Simulation summary

Within optB88-vdW, Ti₂AlC MAX phase (11-20) (P6₃/mmc) (4.6 Å slab) (remark: doubtful: it includes the strain energy of another functional's geometry) is found to have a surface energy γ of 2.7 J m-2.